compound, system, method, remark, C_Q (e²qQ/h) of ¹⁷O [MHz]
amorphous InGaZnO4, "O atom (bonded to 2 In, 1 Ga and 1 Zn; 2.83 Å from the defect) at interstitial H (charge -1; as H on metal; nearest metals Zn at 1.7 Å, Zn at 1.7 Å, In at 2.6 Å, Ga at 3.3 Å and Zn at 3.3 Å)", LAK on r2SCAN geometries, such values missed their lab check; a learned potential made the glass; usually not the lowest form at this charge, -2.36